When Ru on Al's site in GaAl3P4 in P-43m (an ordered alloy) is calculated with r²SCAN with HSE06 band edges, the zero-phonon line for hole capture in charge state 0 is 1.16 eV, the Franck–Condon relaxation energy on hole trapping by the 0 charge state is 0.20 eV, the avg. phonon energy (h⁺ capture at q = 0) is 37 meV, the lower bound on the HR factor for hole capture at charge 0 is 5.5, the classical energy barrier for hole capture by multiphonon emission at charge 0 is 1.14 eV and the luminescence band width at room temperature for capture of a hole by the defect with charge 0 is 0.26 eV. When Ge-site Ba (Ba_Ge) in rutile germanium dioxide is calculated with r²SCAN with HSE06 band edges, the ZPL position for electron capture by a center of charge 0 is 2.21 eV, the reorganisation energy λ for electron capture by a centre of charge 0 is 0.90 eV, the avg. phonon energy (e⁻ capture at q = 0) is 71 meV, the lower bound on the Huang–Rhys factor S for electron capture in charge state 0 is 12.7, the classical barrier height Eb for radiationless electron capture at defect charge 0 is 0.47 eV and the free-to-bound emission linewidth at room temperature (electron capture in charge state 0) is 0.64 eV.